First-principles data

Compound	Space group	Functional	Average bond length from Rb to its 18 closest atoms [angstrom]	Average bond length from Na to its 18 closest atoms [angstrom]
RbNa3Li4O4	Pm	DFT (PBEsol)	3.066	2.905